r2SCAN gives Lu3Os4Si13 in Pm-3n (anion: Si) a ΔE$_{hydrolysis}$ (to SiH$_{4}$) of -2.51 eV per H₂O.